DFT results

1. orthorhombic Ag₂GeS₃ [#36]: r2SCAN+rVV10 G 13 GPa, tensile modulus 37 GPa
2. tetragonal Y₂ThGeON₄ [#140]: DFT-r2SCAN G 111 GPa, tensile modulus 277 GPa